Simulation summary

compound & symmetry & system & functional & remark & result \\
\hline
amorphous Ga-Zn oxide (Ga:Zn = 1:2) & - & O atom (bonded to 4 Zn; 3.80 Å from the defect) at interstitial H (charge -1; as a hydroxyl; nearest metals Zn at 2.4 Å, Ga at 2.5 Å, Zn at 2.5 Å, Zn at 2.5 Å and Ga at 3.0 Å) & LAK on r²SCAN geometries & such values missed their lab check; a learned potential made the glass; metals trap two of the electrons, and in HSE06 such forms are almost never as stable as charge +1 & electric quadrupole coupling constant C_Q of the O-17 nucleus 1.62 MHz \\
zinc-blende BP & F-43m & S dopant on a P site (SP), in the growth that favours it most, with chemical potentials relative to the elements of -0.69 eV for S and -0.7 eV for P & r²SCAN with HSE06 band edges & not checked against measurements & charge-state +1 formation energy (EF at the VB maximum) 0.23 eV; defect formation enthalpy with the Fermi energy at midgap 1.21 eV \\
a-InGaZnO (In:Ga:Zn = 2:1:2) & - & Zn atom (bonded to 4 O and 1 H; to 4 O without the defect; 1.74 Å from the defect) at interstitial H (charge -1; as H on metal; nearest metals Zn at 1.7 Å, Zn at 1.7 Å, In at 2.7 Å, In at 3.2 Å and Zn at 3.4 Å) & LAK on r²SCAN geometries & such values missed their lab check; a learned potential made the glass; usually not the lowest form at this charge & nuclear quadrupole coupling constant C_Q of ⁶⁷Zn 17.7 MHz \\
Mg-doped polar orthorhombic ZrO2 (Pca2₁) with Mg on 3.12% of cation sites and charge-compensating vacancies on 1.56% of O sites & - & (111) film at -2% biaxial strain, one quasi-random Zr31MgO63 cell & r²SCAN+rVV10 & - & average Bader charge of Mg 1.77 e; average Bader charge of Zr 2.68 e; average Bader charge of O -1.35 e \\
gaseous N(OH) & - & name: hydroxonitrogen & ωB97M-V without VV10//ωB97X-D3(BJ) & not checked against measurements & rotationally averaged electronic polarisability in the static limit 2.20 Å³ \\
(10-14) facet of MgCl2 & - & reaction Mg* + 2 Cl* + 2 THF(g) → Mg vacancy + MgCl2(THF)2(g) at a top Mg atom (originally bonded to 5 Cl), 1.56 nm² cell & r²SCAN+rVV10 & not checked against measurements & overall energy of reaction per atom etched 0.88 eV \\
single gas-phase pair of neutral Fe and Tc atoms & - & lowest electronic state found, classical scattering by the repulsive part of the potential, by centre-of-mass energy & scalar-relativistic MP2 & not checked against measurements; less sure, as one determinant describes the pair poorly; far from CCSD(T), as second order isn't enough & cross section for momentum transfer at an energy of 100 eV 3.53 Å²; cross section for momentum transfer at an energy of 300 eV 2.34 Å²; cross section for momentum transfer at an energy of 1000 eV 1.36 Å²; cross section for momentum transfer at an energy of 3000 eV 0.724 Å² \\
bare C54 TiSi2(001) surface & - & reaction MoO2Cl2 → MoO2Cl* + Cl* at a full inhibitor layer of ethanol (bound by EtOH → C2H5O* + H*; 5.1 per nm²), less one molecule per cell,, 1.57 nm² cell, gas at 10 Pa & transition-state theory on r²SCAN+rVV10 & not checked against measurements; an unconfirmed saddle; other bonds change too; the inhibitors move aside, over an unknown barrier; the product can fall back, so it assumes a further step that takes 1 s; the slab has a lower form; with estimated vibrations & log10 of the net turnover frequency in s⁻¹ at 250 °C, neglecting competing reactions 4.2; log10 of the net turnover frequency in s⁻¹ at 400 °C, neglecting competing reactions 3.6; log10 of the net turnover frequency in s⁻¹ at 550 °C, neglecting competing reactions 0.6 \\
single gas-phase pair of neutral B and Al atoms & - & lowest electronic state found, relative to the separate atoms & scalar-relativistic ωB97M-V & not checked against measurements & potential energy of interaction with the atoms 0.3 Å apart 746.6 eV; potential energy of interaction with the atoms 0.35 Å apart 532.5 eV; potential energy of interaction with the atoms 0.4 Å apart 384.9 eV; potential energy of interaction with the atoms 0.45 Å apart 282.0 eV; potential energy of interaction with the atoms 0.5 Å apart 209.9 eV; potential energy of interaction with the atoms 0.6 Å apart 122.1 eV \\
low-density a-InGaZnO4 (ρ = 5.24 g/cm³) & - & O atom (bonded to 3 In; 3.42 Å from the defect) at an O vacancy (charge +2; the missing O was bonded to 1 In, 1 Ga and 1 Zn; nearest metals In at 2.5 Å, Zn at 2.7 Å, Ga at 2.8 Å, Zn at 3.0 Å and In at 3.1 Å) & LAK on r²SCAN geometries & such values missed their lab check; a learned potential made the glass & electric quadrupole coupling constant C_Q of the O-17 nucleus -4.01 MHz \\
H⁺ fragment ion production via e⁻ + InH2(PH3) → InH(PH3) + H⁺ + 2e⁻ in the gas phase & - & - & ωB97M-V//ωB97X-D3(BJ) & not checked against measurements & thermodynamic threshold energy at 0 K 15.04 eV \\
gaseous In(OiPr) & - & name: isopropoxoindium & ωB97M-V//ωB97X-D3(BJ) & - & change in cation energy upon geometry optimization from the neutral structure -0.30 eV \\
Ni-terminated δ-Ni2Si(100) with S substituted for one Si atom 3.5 Å below the surface & - & axes b < a < c & RPBE on rescaled rev-vdW-DF2 geometries & the same calculation in rev-vdW-DF2 missed its lab check on pure metals; the clean slab may be magnetic & reaction energy for substituting S for Si, consuming H2S(g) and releasing H2(g) and Si(s) 2.05 eV \\
w-AlN & - & interstitial Ar (Ar_{i}), with the pure elements as reservoirs & HSE06 & a lower state may be missing; not converged with the cell's size; not checked against measurements & defect formation enthalpy with the Fermi energy at midgap 10.47 eV; thermodynamically stable charge state at EF = E_VBM + Eg/2 0.00 e; charge-state +2 formation energy (EF at the VB maximum) 7.51 eV; charge-state +1 formation energy (EF at the VB maximum) 8.83 eV; charge-state 0 formation energy (EF at the VB maximum) 10.47 eV \\
gaseous SiF4(NMe3)⁻ & - & doublet, in loosely held pieces, anion of: tetrafluoro(trimethylamine)silicon & ωB97X-D3(BJ) & the ion is at best metastable & d_min(Si–F) 1.648 angstrom; Si–N separation 2.784 angstrom \\
zinc-blende InP & F-43m & Ge on In's site, charge +1, no free-carrier scattering & HSE06 (partly with r²SCAN force constants) + T-matrix and Boltzmann transport & the same calculation in r2SCAN missed its lab check on dopants that give free carriers; the defect's scattering is probably a little low & lattice thermal conductivity at 300 K for a defect concentration of 1 × 10¹⁷ cm⁻³ 71.6 W/(m·K); 300 K lattice thermal conductivity at a defect density of 1E18 cm-3 70.9 W/(m·K); kL (300 K, defect conc. 1e19 cm⁻³) 64.8 W/(m·K); 300 K lattice thermal conductivity at a defect density of 1E20 cm-3 41.2 W/(m·K); κph (T = 300 K, n_def = 1 × 10²¹ cm⁻³) 17.9 W/(m·K) \\
gas-phase ion-pair formation e⁻ + EtCOMe → CH3CHC(O)CH3⁺ (rearranged) + H⁻ + e⁻ & - & parent molecule: 2-butanone & PBE0-D3(BJ)//ωB97X-D3(BJ) & not checked against measurements & thermodynamic threshold energy at 0 K 10.08 eV \\
As2Se3 & C2/m & B on As's site, on the 4i site with 6 Se neighbours at a mean 2.69 Å & r²SCAN+rVV10 with HSE06 band edges & this method missed its lab check on levels & ZPL (e⁻ capture at q = -1) 0.74 eV \\
nonpolar o-phase (Pbcn) Hf0.5Zr0.5O2 (111) film with 3 layers of metal ions and vacuum on both sides & - & indexed on a 4.9 × 5.7 × 5.2 Å cell, Hf and Zr in alternate planes, bare & one-shot HSE06 on r²SCAN+rVV10 orbitals and geometries & not checked against measurements & polymorph energy of the bulk from which the slab was cut, measured from the monoclinic (P21/c) bulk 82.2 meV per cation \\
zircon (O4SiZr) & - & Zn dopant on a Zr site (ZnZr) & r²SCAN & - & number of unpaired electrons in the 0 charge state 0.0; number of unpaired electrons in the -1 charge state 1; number of unpaired electrons in the -2 charge state 0.0 \\
zinc-blende CSi & - & In dopant on a Si site (InSi), charge -1, no free-carrier scattering, 1e20 defects/cm³ & PBEsol (partly with r²SCAN force constants) + T-matrix and Boltzmann transport & the same calculation in r2SCAN missed its lab check on dopants that give free carriers; may not be converged in the phonon mesh; from a small supercell, whose images affect the defect strongly & κL (300 K, defect mass perturbation only) 197 W/(m·K) \\
zinc-blende GaP & F-43m & vacancy of Ga, in its lowest form at each charge & DD-r²SCAN & not checked against measurements & relaxation volume for q = -3, EF at the VBM -10.9 Å³; defect relaxation volume in charge state -3 at EF = E_CBM -2.3 Å³; slope of defect formation energy vs. (001) biaxial tensile strain, charge state -3, Fermi level at VBM 70 meV/%; strain derivative of the defect formation energy under uniaxial tension along [110], charge state -3, Fermi level at the VBM 35 meV/% \\
(0001) face of ruthenium with 25% of its hcp hollows filled by oxygen in a 2×2 superstructure & - & Cl atom (in ClHSi; bonded to Si, and to Ru of the surface) of reacted SiH2Cl2 (split into ClHSi (on O and Ru), H (on Ru) and Cl (on Ru)), coverage 0.99 per nm² & r²SCAN ΔSCF on r²SCAN+rVV10 geometries & its lab check passed, but had no case like this; other products may be lower & Cl 2p3/2 BE (vs. EF, one-point calibration to experiment) 198.83 eV \\
HfO2 & - & recoiling O atom, monoclinic baddeleyite structure, axes a < b < c, β = 99°, bonded to 4 Hf, 192-atom cell at 0 K, kicked about 3° off the line of one of its bonds, towards that neighbour, 3° from pointing at a bonded neighbour, 53° from the c axis, on a line that passes 0.1 Å from the Hf atom 2.1 Å ahead, one trajectory after a recoil of 35.7 eV & r²SCAN & not checked against measurements & excess energy of the relaxed damaged cell over the undamaged cell 4.92 eV \\
WF6 adsorbed on hydroxylated wurtzite ZnO(0001), with 5.6 bridging OH per nm² & - & coverage 0.92 per nm², intact & HSE06-D3//r²SCAN+rVV10 & not checked against measurements; the slab has an unscreened polarization field; a bond of the surface opens & ΔE_ads (negative means binding) -3.28 eV \\
gas-phase dissociative electron attachment e⁻ + Ti(allyl)Cl3 → Ti(allyl)Cl2 + Cl⁻ & - & - & r²SCAN-D4//ωB97X-D3(BJ) & not checked against measurements & thermodynamic threshold energy at 0 K 0.12 eV \\
TiCl4(ads) + AlH2(ads) → AlH2Cl(ads) + TiCl3(ads) on Al-terminated γ-TiAl(110) & - & - & harmonic transition-state theory on optB88-vdW//rev-vdW-DF2 & the same calculation in rev-vdW-DF2 missed its lab check on barriers; a bond is so stretched that an adsorbate may be little more than its pieces & log10 of the reverse rate constant in s⁻¹ at 300 °C, per site at unit coverages 9.1 \\
rutile O2Sn & - & B dopant on a Sn site (BSn), charge -1, B relaxed off the site, like an interstitial beside a vacancy, no free-carrier scattering, 1e20 defects/cm³, averaged over directions & r²SCAN + T-matrix and Boltzmann transport & this method missed its lab check on dopants that give free carriers; the defect's scattering is probably a little low & suppression of the phonon thermal conductivity at 300 K 42 %; defect-induced thermal resistivity at 300 K 15 m K/kW \\
a-InGaZnO (In:Ga:Zn = 2:1:3) & - & O atom (bonded to 2 In, 1 Ga and 1 Zn at 1.85 to 2.43 Å), defect-free, quenched sample 2 & HSE06 on r²SCAN geometries & such values missed their lab check; a learned potential made the glass & electric quadrupole coupling constant C_Q of the O-17 nucleus 2.58 MHz \\
Co/Si-terminated CoSi2(110) with adsorbed CH2CN & - & - & r²SCAN+rVV10//rev-vdW-DF2 & the same calculation in rev-vdW-DF2 missed its lab check & ΔEf (vs. CH4(g), NH3(g), H2(g)) 3.07 eV \\
H-terminated Si(110) (one H per surface Si atom) & - & etch step (*Si)(*SiH)2SiF + HF(g) → (*Si)(*SiH)SiF2 + *SiH2 (HF breaking the Si-Si chain bond), 1.25 nm² cell & r²SCAN+rVV10 & - & dipole change Δμ per cell along the outward surface normal (TS minus starting surface) -0.11 e Å; transition-state Hirshfeld charge of the reacting fluorine atom -0.17 e; transition-state Hirshfeld charge of the reacting hydrogen atom 0.03 e; change in surface-normal dipole per cell with products adsorbed vs. the pre-reaction surface (outward positive) -0.05 e Å \\
the gas-phase reaction ZrCpCl3 → ZrCl3 + Cp & - & - & ωB97M(2)//PBE0-D3(BJ) & not checked against measurements & reaction enthalpy at 298 K 425.6 kJ/mol \\